DFT results

[ωB97M-V//ωB97X-D3(BJ)] the gas-phase dissociation BHFCl⁻ → BHF⁻ + Cl (remark: not checked against measurements; the ion is at best metastable): E_diss at 0 K = 4.67 eV
[ωB97M-V//ωB97X-D3(BJ)] SnHF2⁻ formation by gas-phase elimination of atomic H from SnH2F2⁻ (remark: not checked against measurements): E_diss at 0 K = 0.96 eV
[ωB97M-V//ωB97X-D3(BJ)] Cl⁻ + SiHClBr dissociation channel of isolated SiHCl2Br⁻ (remark: not checked against measurements): E_diss at 0 K = 1.78 eV
[ωB97M-V//ωB97X-D3(BJ)] gas-phase dissociation Hf(iPr)(OMe)3⁺ → Hf(OMe)3⁺ + iPr (remark: not checked against measurements): E_diss at 0 K = 1.63 eV
[ωB97M-V//ωB97X-D3(BJ)] loss of OH⁺ from gaseous SnH2(OH)2⁺ to leave neutral SnH2(OH) (remark: not checked against measurements): E_diss at 0 K = 6.76 eV
[ωB97M-V//ωB97X-D3(BJ)] gas-phase dissociation ZnMe(hfac)⁺ → Zn(hfac) + CH3⁺, hfac: hexafluoroacetylacetonato (remark: not checked against measurements): E_diss at 0 K = 3.43 eV
[ωB97M-V//ωB97X-D3(BJ)] the gas-phase dissociation Ti(OiPr)⁺ → Ti + OiPr⁺ (rearranged) (remark: not checked against measurements; a ground state's spin is unsure): E_diss at 0 K = 3.52 eV
[ωB97M-V//ωB97X-D3(BJ)] loss of SiCl3⁺ from gaseous B(SiCl3)Cl2⁺ to leave neutral BCl2 (remark: not checked against measurements): E_diss at 0 K = 1.65 eV
[ωB97M-V//ωB97X-D3(BJ)] IrO(OH)⁻ formation by gas-phase elimination of atomic O from IrO2(OH)⁻ (remark: not checked against measurements): E_diss at 0 K = 4.68 eV
[ωB97M-V//ωB97X-D3(BJ)] YH2⁻ formation by gas-phase elimination of atomic H from YH3⁻ (remark: not checked against measurements): E_diss at 0 K = 3.02 eV
[ωB97M-V//ωB97X-D3(BJ)] gas-phase dissociation Hf(NMe2)3(OiPr)⁻ → Hf(NMe2)3⁻ + OiPr (remark: not checked against measurements; the ion is at best metastable): E_diss at 0 K = 4.62 eV
[ωB97M-V//ωB97X-D3(BJ)] gas-phase dissociation Ta(vinyl)Cl4⁻ → TaCl4⁻ + C2H3 (remark: not checked against measurements; a ground state's spin is unsure): E_diss at 0 K = 3.13 eV
[ωB97M-V//ωB97X-D3(BJ)] the gas-phase dissociation GeCl3(NiPr2)⁻ → GeCl2(NiPr2) + Cl⁻ (remark: not checked against measurements): E_diss at 0 K = 1.57 eV
[ωB97M-V//ωB97X-D3(BJ)] the gas-phase dissociation SiOClBr⁻ → SiOCl⁻ + Br (remark: not checked against measurements): E_diss at 0 K = 2.18 eV
[ωB97M-V//ωB97X-D3(BJ)] gas-phase dissociation MoCp2Cl2⁺ → MoCp2Cl + Cl⁺ (remark: not checked against measurements): E_diss at 0 K = 9.16 eV
[ωB97M-V//ωB97X-D3(BJ)] gas-phase dissociation NiCl2(OH2)⁻ (in loosely held pieces) → NiCl(OH2)⁻ (as loosely held pieces) + Cl (remark: not checked against measurements; a ground state's spin is unsure): E_diss at 0 K = 5.31 eV